First-principles data

magnesium cadmium niobium sulfide (MgCdNb2S7) (space group No. 5) by WC -> enthalpy of formation -0.90 eV/atom